DFT results

compound & system & theory & mean Bader net atomic charge on calcium [e] & mean Bader net atomic charge on hafnium [e] & mean Bader net atomic charge on zirconium [e] & mean Bader net atomic charge on oxygen [e] \\
\hline
polar orthorhombic (Pca21) Hf$_{0.75}$Zr$_{0.25}$O$_2$ with Ca on 3.12% of the cation sites and compensating vacancies on 1.56% of the O sites & zero pressure, one Hf$_{23}$Zr$_8$CaO$_{63}$ SQS & r²SCAN+rVV10 & 1.58 & 2.73 & 2.68 & -1.36 \\
antipolar o-Hf$_{0.5}$Zr$_{0.5}$O$_2$ (Pbca) with 6.25% Ca cation substitution compensated by 3.12% vacancies on the O sublattice & coherent with the (001) plane of the polar phase at -2% biaxial strain, in its own most stable orientation, one SQS supercell (Hf$_{15}$Zr$_{15}$Ca$_2$O$_{62}$) & r²SCAN+rVV10 & 1.59 & 2.72 & 2.68 & -1.36 \\